Nb₂O₅ (#5) was studied in r²SCAN, where its niobium 4d occupation number per atom equals 2.5, its centre of gravity of the occupied Nb 4d states with respect to the top of the valence band equals -4.14 eV, its oxygen 2p occupation number per atom equals 4.8 and its centre of gravity of the occupied O 2p states with respect to the top of the valence band equals -2.96 eV. Within r²SCAN+U+rVV10, TiOI (Pmmn) is found to have a titanium 3d occupation number per atom of 2.2, a centre of gravity of the occupied Ti 3d states with respect to the top of the valence band of -2.67 eV, an oxygen 2p occupation number per atom of 5.0, a centre of gravity of the occupied O 2p states with respect to the top of the valence band of -4.92 eV, an iodine 5p occupation number per atom of 5.3 and a centre of gravity of the occupied I 5p states with respect to the top of the valence band of -2.40 eV. MgFeO₃ (#148) was studied in r²SCAN+U, where its iron 3d occupation number per atom equals 5.6, its centre of gravity of the occupied Fe 3d states with respect to the top of the valence band equals -5.72 eV, its oxygen 2p occupation number per atom equals 5.1 and its centre of gravity of the occupied O 2p states with respect to the top of the valence band equals -2.84 eV. Sc₆SiP₂Te₃ (#12) was studied in r²SCAN, where its scandium 3d occupation number per atom equals 1.8, its Sc 3d-band center vs. EF (occupied states) equals -2.78 eV, its silicon 3p occupation number per atom equals 3.4, its Si 3p-band center vs. EF (occupied states) equals -2.04 eV, its phosphorus 3p occupation number per atom equals 4.1 and its P 3p-band center vs. EF (occupied states) equals -3.44 eV. Tl₂SrMnCl₆ (#148) was studied in r²SCAN+U+rVV10, where its thallium 6s occupation number per atom equals 2.0, its centre of gravity of the occupied Tl 6s states with respect to the top of the valence band equals -3.04 eV, its thallium 6p occupation number per atom equals 0.7, its manganese 3d occupation number per atom equals 5.2, its centre of gravity of the occupied Mn 3d states with respect to the top of the valence band equals -2.42 eV and its chlorine 3p occupation number per atom equals 5.6. TaBe (#63) was studied in r²SCAN, where its tantalum 5d occupation number per atom equals 3.8 and its Ta 5d-band center vs. EF (occupied states) equals -1.61 eV. Within r²SCAN, RbEuZrF₇ (#63) is found to have a rubidium 4p occupation number per atom of 6.0, a centre of gravity of the occupied Rb 4p states with respect to the top of the valence band of -13.52 eV, a europium 5d occupation number per atom of 0.6, a centre of gravity of the occupied Eu 5d states with respect to the top of the valence band of -8.45 eV, a europium 4f occupation number per atom of 6.9 and a centre of gravity of the occupied Eu 4f states with respect to the top of the valence band of -0.10 eV. Within r²SCAN, BaMn₂Ge₂ (#139) is found to have a germanium 4p occupation number per atom of 3.7 and a Ge 4p-band center vs. EF (occupied states) of -2.51 eV. Ti₆BiN (#166) was studied in r²SCAN, where its nitrogen 2p occupation number per atom equals 4.1 and its N 2p-band center vs. EF (occupied states) equals -5.73 eV. half-Heusler HfRhSb (F-43m) was studied in r²SCAN, where its antimony 5p occupation number per atom equals 3.6 and its centre of gravity of the occupied Sb 5p states with respect to the top of the valence band equals -3.57 eV. Within r²SCAN+U, Ba₃Sn₂MoO₉ (#12) is found to have a molybdenum 4d occupation number per atom of 3.8, a centre of gravity of the occupied Mo 4d states with respect to the top of the valence band of -3.79 eV, an oxygen 2p occupation number per atom of 5.2 and a centre of gravity of the occupied O 2p states with respect to the top of the valence band of -3.26 eV. Within r²SCAN, ZrRhIrSn (F-43m) is found to have a tin 5s occupation number per atom of 1.3, a Sn 5s-band center vs. EF (occupied states) of -9.20 eV, a tin 5p occupation number per atom of 2.8 and a Sn 5p-band center vs. EF (occupied states) of -4.66 eV. Within r²SCAN, Ge7Si25 (P1) is found to have a germanium 4s occupation number per atom of 1.3, a centre of gravity of the occupied Ge 4s states with respect to the top of the valence band of -9.29 eV, a germanium 4p occupation number per atom of 2.8, a centre of gravity of the occupied Ge 4p states with respect to the top of the valence band of -3.57 eV, a silicon 3p occupation number per atom of 2.8 and a centre of gravity of the occupied Si 3p states with respect to the top of the valence band of -3.76 eV. Within r²SCAN, ErZnTl (#194) is found to have an erbium 5d occupation number per atom of 2.3, an Er 5d-band center vs. EF (occupied states) of -2.24 eV, a zinc 3d occupation number per atom of 9.9, a Zn 3d-band center vs. EF (occupied states) of -7.59 eV, a thallium 6s occupation number per atom of 1.4 and a Tl 6s-band center vs. EF (occupied states) of -7.45 eV. Within r²SCAN, Ba₆Au₃Ge (#11) is found to have a germanium 4p occupation number per atom of 4.2 and a Ge 4p-band center vs. EF (occupied states) of -0.95 eV. CaCu2 (Imma) was studied in r²SCAN, where its copper 3d occupation number per atom equals 9.9 and its Cu 3d-band center vs. EF (occupied states) equals -2.98 eV. Fe₂RhPd₅ (#55) was studied in r²SCAN, where its iron 3d occupation number per atom equals 6.4, its Fe 3d-band center vs. EF (occupied states) equals -3.93 eV, its rhodium 4d occupation number per atom equals 8.3, its Rh 4d-band center vs. EF (occupied states) equals -2.44 eV, its palladium 4d occupation number per atom equals 9.3 and its Pd 4d-band center vs. EF (occupied states) equals -3.10 eV. Within r²SCAN, Nb₆CuGa (#200) is found to have a gallium 4p occupation number per atom of 2.3 and a Ga 4p-band center vs. EF (occupied states) of -2.83 eV. Ni₁₄IrGa (#38) was studied in r²SCAN, where its gallium 4p occupation number per atom equals 2.7 and its Ga 4p-band center vs. EF (occupied states) equals -4.70 eV. MnAl6Si2 (P-62m) was studied in r²SCAN, where its manganese 3d occupation number per atom equals 6.2, its Mn 3d-band center vs. EF (occupied states) equals -1.71 eV, its aluminum 3p occupation number per atom equals 2.0, its Al 3p-band center vs. EF (occupied states) equals -4.52 eV, its silicon 3p occupation number per atom equals 3.0 and its Si 3p-band center vs. EF (occupied states) equals -3.67 eV. AgScSnSeS2 (Cmcm) was studied in r²SCAN, where its selenium 4p occupation number per atom equals 4.6, its centre of gravity of the occupied Se 4p states with respect to the top of the valence band equals -3.23 eV, its sulfur 3p occupation number per atom equals 4.8 and its centre of gravity of the occupied S 3p states with respect to the top of the valence band equals -2.40 eV. Ba₈PdP₂ (#12) was studied in r²SCAN, where its barium 5p occupation number per atom equals 6.0, its Ba 5p-band center vs. EF (occupied states) equals -14.43 eV, its palladium 4d occupation number per atom equals 9.7, its Pd 4d-band center vs. EF (occupied states) equals -2.73 eV, its phosphorus 3p occupation number per atom equals 5.0 and its P 3p-band center vs. EF (occupied states) equals -1.80 eV. LaSbTe (#129) was studied in r²SCAN+rVV10, where its lanthanum 5d occupation number per atom equals 2.1, its lanthanum 4f occupation number per atom equals 0.2, its La 4f-band center vs. EF (occupied states) equals -1.37 eV, its antimony 5s occupation number per atom equals 1.7, its Sb 5s-band center vs. EF (occupied states) equals -8.98 eV and its antimony 5p occupation number per atom equals 3.3. S₈O (#29) was studied in r²SCAN+rVV10, where its sulfur 3p occupation number per atom equals 3.7, its centre of gravity of the occupied S 3p states with respect to the top of the valence band equals -3.04 eV, its oxygen 2p occupation number per atom equals 4.7 and its centre of gravity of the occupied O 2p states with respect to the top of the valence band equals -3.92 eV.